When a slab cut parallel to the (100) plane of Cu2SrAs2 (≈11-Å-thick layer with the outermost Cu substituted by Ag, indices in the ordered crystal's lattice basis) is calculated with GGA-PBEsol, the computed band-gap energy is 0.00 eV.

When Sb substituting for Zn (next to 4 S) in Zn3S2Se (space group P31m) (16.7% Sb) is calculated with GGA-PBEsol (remark: doubtful: the cells may differ in a second way, such as a distortion that only some of them made, so their differences needn't come from the stated change), the computed max. energy gap near E_F is 0.767 eV.

We ran PET-OMat-S (machine-learned potential) on Al3Cu2Ni2 (space group R3m) and found that its bulk modulus K is 122 GPa.

When In3Ir (space group Pnma) is calculated with r²SCAN, the average DOS within approximately ±0.4 eV of the Fermi level is 0.359 states/eV per atom.

When Zn4Ba8N4SbAs2P (space group Cm) is calculated with GGA-PBEsol, the energy of mixing ΔE_mix (reference states: Ba4Zn2N2AsP and Ba4Zn2N2SbAs, both in space group Pm) is 0.006 meV atom⁻¹.

When a sheet of GeTe (space group R-3m) (3 layers) is calculated with LDA (remark: doubtful: the gap is so narrow that the bands may be crossed or inverted), the computed smallest direct gap is 0.193 eV.

We ran GGA-PBEsol on a neutral Pt-on-Eu antisite defect in PtEuSi (space group P2_13) (24-atom supercell) and found that its mean outward displacement of first-shell atoms from the defect site is -0.015 angstrom and its largest atomic shift in the host crystal is 0.154 angstrom.

We ran WC on NbGaO4 (space group P2/c) (remark: doubtful) and found that its hole effective mass (harmonic mean over directions) is 2.123 m_e.

When the neutral Ru vacancy in ZnRuSrP (space group P4/nmm) (32-atom supercell, elemental reference states) is calculated with GGA-PBEsol, the energy of formation is 2.02 eV.

When a neutral Nb vacancy (site 1 of 2) in TiNb2WAl12 (space group Cmm2) (48-atom cell) is calculated with LDA, the average DOS within approximately ±0.4 eV of the Fermi level is 0.271 states/eV per atom.

When a slab cut parallel to the (010) plane of GaFeSc4 (≈12-Å-thick layer with the outermost Sc substituted by Ti, indices in the ordered crystal's lattice basis) is calculated with r²SCAN, the computed band-gap energy is 0.00 eV.

When normal spinel SnMg2O4 is calculated with rigid-ion Morse (force field), the bulk modulus K is 148 GPa.

When Nb2BAs (space group P6_3/mmc) is calculated with r²SCAN, the average DOS within approximately ±0.4 eV of the Fermi level is 0.283 states/eV per atom.

We ran HSE on Ni3Ru4Mo (space group Pmm2) and found that its volume is 12.5 Å³ per atom.

When PtCoFe4 (space group P2/m) is calculated with PBEsol+DMFT, the largest long-lived d-shell local moment in the paramagnetic state is 2.352 Bohr magnetons and the maximum instantaneous local moment of a d shell is 2.651 Bohr magnetons.

We ran HISS+SOC on a slab cut parallel to the (10-10) plane of BiSrNa (approximately 7 Å thick, indexed in the unit cell of the ordered structure) and found that its computed smallest direct gap is 0.339 eV.

We ran GGA-PBEsol on Ta substituting for Sn in Cd2SnSiAs4 (space group I-4) (1 in 4) and found that its ΔE_sub is 1.32 eV.

We ran PBEsol+U on FeTlRb2O4 (space group I-4) (remark: not the ground state) and found that its volume is 18.5 Å³ per atom.

When a sheet of InGaSSe (space group P3m1) (4 layers) is calculated with PBEsol+D3(BJ) (remark: doubtful), the VBM depth below vacuum is 5.47 eV.

We ran GGA-PBEsol on PbAt2 (space group P6_3mc) and found that its m_e* is 0.20 m_e.

We ran HSE on the PdTe5 (1 0 0) surface (space group P2/m) (film thickness 5.1 Å) and found that its computed smallest direct gap is 0.574 eV.

When the Hf3BSe3 (0 1 0) surface (space group P2_1/m) (film thickness 3.6 Å) is calculated with r²SCAN, the electron affinity is 4.16 eV.

We ran GGA-PBEsol on the CoRh4 (10-11) surface (space group R-3m) (film thickness 9.2 Å) and found that its mean distance to the closest neighbouring atom is 2.531 angstrom, its separation of the film's two opposite outermost atomic planes is 8.303 angstrom and its shortest interatomic distance is 2.465 angstrom.

When Al2Cu2Ag (space group P4/mbm) is calculated with GGA-PBEsol, the formation energy is -0.11 eV/atom.

When the neutral O vacancy (4-fold site) in Ni2SrAs2O8 (space group R-3) (52-atom supercell, elemental reference states) is calculated with HSE (remark: doubtful: it includes the strain energy of another functional's geometry), the energy of formation is 1.93 eV.

When the (110) surface of TaCoAl2 (space group P4/mmm) (10.0 Å film) is calculated with LDA (remark: doubtful), the total magnetic moment per atom is 0.06 Bohr magnetons per atom.

We ran PET-MAD-S 1.6 (machine-learned potential) on SrMg2Cu2Sn2 (space group R-3m) and found that its volume is 22.2 Å³ per atom.

We ran r2SCAN+SOC on a neutral Pd vacancy (site 3 of 5) in MgPd14In (space group P4/mmm) (32-atom cell, from the pure elements) (remark: doubtful: it includes the strain energy of another functional's geometry) and found that its energy of formation is 1.45 eV.

We ran HSE06+D3 on a sheet of Hf2ZrTiS8 (space group Pm) (1 layer) and found that its cleaving energy is 0.25 J/m^2.

When RhVAs (space group Pnma) is calculated with HSE12s, the average DOS within approximately ±0.4 eV of the Fermi level is 0.371 states/eV per atom, the spin polarization P close to the Fermi level is -14.91 % and the maximum site-projected spin moment is 2.287 Bohr magnetons.

When a Cl substitutional on F in Pb2SO4F2 (space group C2/c) (1/8 substitution) is calculated with HSE, the computed max. energy gap near E_F is 5.000 eV and the computed energy of the lowest unoccupied state relative to the highest occupied state is 5.000 eV.

We ran AM05 on the neutral Cu vacancy in GaCuCa4 (space group I422) (24-atom supercell) and found that its average DOS within approximately ±0.4 eV of the Fermi level is 0.906 states/eV per atom.